Simulation summary

bare α-Al2O3(0001), S atom (in F3S; bonded to 3 F, and to O of the surface) of reacted SF4 (split into F3S (on O) and F (on Al)), coverage 0.73 per nm² / HSE06 ΔSCF on r²SCAN+rVV10 geometries (remark: not checked against measurements; other products may be lower; less sure, as electrons probably drifted into a level that the hole pulls down) / sulfur 2p3/2 core-electron binding energy shift (ΔCEBE) from S bonded to 4 F in gaseous SF₄ -2.22 eV